Computed values

compound; symmetry; system; method; remark; me* [mₑ]; expt.
cubic Sr₂ScAgO₆; No. 225; -; DFT-PBEsol; doubtful; 0.43; -
brookite (TiO₂); -; +1.5% [100] uniaxial strain; DFT (r2SCAN); -; 1.28; unstrained TiO2 (anatase, I41/amd): electron mass = 1 m_e (approximate)